First-principles data

crystal, symmetry, system, functional, remark, result
c-silicon, -, "aluminum–carbon complex (Al_{Si}–C_{i}), lowest-energy configuration for each charge state", HSE06, -, "P_min (q = -1, E_F at VBM), lowest principal value of the elastic dipole tensor P_ij (P > 0 for expansion) -4.4 eV; intermediate principal value of the elastic dipole tensor (positive = expansive) for charge state -1, Fermi level at the VBM 7.7 eV; maximum eigenvalue of the elastic dipole tensor P_ij for q = -1 and E_F = E_VBM (positive = expansive) 18.5 eV"
monoclinic hafnium oxide, P21/c, "silicon–nitrogen complex (Si_{Hf}–N_{i}), lowest-energy configuration for each charge state", r²SCAN, not checked against measurements, "P_min (q = +1, E_F at VBM), lowest principal value of the elastic dipole tensor P_ij (P > 0 for expansion) -1.7 eV; intermediate principal value of the elastic dipole tensor (positive = expansive) for charge state +1, Fermi level at the VBM 5.8 eV; maximum eigenvalue of the elastic dipole tensor P_ij for q = +1 and E_F = E_VBM (positive = expansive) 9.8 eV"
beta-silicon nitride, -, "vacant nitrogen site, lowest-energy configuration for each charge state", r²SCAN, not checked against measurements, "P_min (q = -1, E_F at VBM), lowest principal value of the elastic dipole tensor P_ij (P > 0 for expansion) -17.0 eV; intermediate principal value of the elastic dipole tensor (positive = expansive) for charge state -1, Fermi level at the VBM -6.3 eV; maximum eigenvalue of the elastic dipole tensor P_ij for q = -1 and E_F = E_VBM (positive = expansive) 12.6 eV"
θ-copper dialuminide, -, copper-on-aluminum antisite, r²SCAN, not checked against measurements, minimum principal component of the elastic dipole tensor (positive = expansive) -5.5 eV; second-largest principal component of the elastic dipole tensor (positive if the defect expands the lattice) -3.0 eV; maximum eigenvalue of the elastic dipole tensor P_ij (positive = expansive) -0.6 eV
zircon (ZrSiO4), -, "oxygen divacancy (Vac_{O}–Vac_{O}), lowest-energy configuration for each charge state", r²SCAN, not checked against measurements, "P_min (q = +4, E_F at VBM), lowest principal value of the elastic dipole tensor P_ij (P > 0 for expansion) 1.0 eV; intermediate principal value of the elastic dipole tensor (positive = expansive) for charge state +4, Fermi level at the VBM 6.4 eV; maximum eigenvalue of the elastic dipole tensor P_ij for q = +4 and E_F = E_VBM (positive = expansive) 14.6 eV"
C11b molybdenum disilicide, -, palladium-on-molybdenum substitution, PBEsol, not checked against measurements, minimum principal component of the elastic dipole tensor (positive = expansive) 1.0 eV; second-largest principal component of the elastic dipole tensor (positive if the defect expands the lattice) 3.9 eV; maximum eigenvalue of the elastic dipole tensor P_ij (positive = expansive) 3.9 eV
baddeleyite (zirconia), -, "chlorine–oxygen complex (Cl_{O}–O_{i}), lowest-energy configuration for each charge state", HSE06, the supercell may bias an open shell's anisotropy; not checked against measurements, "P_min (q = -2, E_F at VBM), lowest principal value of the elastic dipole tensor P_ij (P > 0 for expansion) 6.0 eV; intermediate principal value of the elastic dipole tensor (positive = expansive) for charge state -2, Fermi level at the VBM 13.8 eV; maximum eigenvalue of the elastic dipole tensor P_ij for q = -2 and E_F = E_VBM (positive = expansive) 19.1 eV"
bixbyite indium oxide, -, "titanium-on-indium substitution, lowest-energy configuration for each charge state", HSE06, not checked against measurements, "P_min (q = +1, E_F at VBM), lowest principal value of the elastic dipole tensor P_ij (P > 0 for expansion) -8.6 eV; intermediate principal value of the elastic dipole tensor (positive = expansive) for charge state +1, Fermi level at the VBM -8.4 eV; maximum eigenvalue of the elastic dipole tensor P_ij for q = +1 and E_F = E_VBM (positive = expansive) -7.9 eV"
BN, F-43m, "C on N's site next to a vacancy of B, in its lowest form at each charge", HSE06, not checked against measurements, "lowest eigenvalue of the elastic dipole tensor in charge state 0 (positive for lattice expansion) 0.0 eV; P_2 (q = 0), elastic dipole tensor eigenvalue with P_1 ≤ P_2 ≤ P_3 (positive for expansion) 9.3 eV; largest eigenvalue of the defect force-dipole tensor at charge 0 (positive when the defect expands the lattice) 9.3 eV"
MnP-type NiSi, Pnma, Pt on Ni's site, RPBE, not checked against measurements, minimum principal component of the elastic dipole tensor (positive = expansive) 6.3 eV; second-largest principal component of the elastic dipole tensor (positive if the defect expands the lattice) 6.8 eV; maximum eigenvalue of the elastic dipole tensor P_ij (positive = expansive) 7.3 eV
beta-gallium oxide, C2/m, "silicon–oxygen complex (Si_{Ga}–O_{i}), lowest-energy configuration for each charge state", DD-r2SCAN, not checked against measurements, "P_min (q = +1, E_F at VBM), lowest principal value of the elastic dipole tensor P_ij (P > 0 for expansion) 1.3 eV; intermediate principal value of the elastic dipole tensor (positive = expansive) for charge state +1, Fermi level at the VBM 5.6 eV; maximum eigenvalue of the elastic dipole tensor P_ij for q = +1 and E_F = E_VBM (positive = expansive) 19.1 eV"
hexagonal lanthanum oxide, P-3m1, "aluminum–fluorine complex (Al_{La}–F_{O}), lowest-energy configuration for each charge state", r²SCAN, "the supercell may bias an open shell's anisotropy; unreliable, as a carrier is only weakly bound; not checked against measurements", "lowest eigenvalue of the elastic dipole tensor in charge state 0 (positive for lattice expansion) -8.4 eV; P_2 (q = 0), elastic dipole tensor eigenvalue with P_1 ≤ P_2 ≤ P_3 (positive for expansion) -6.3 eV; largest eigenvalue of the defect force-dipole tensor at charge 0 (positive when the defect expands the lattice) 1.2 eV"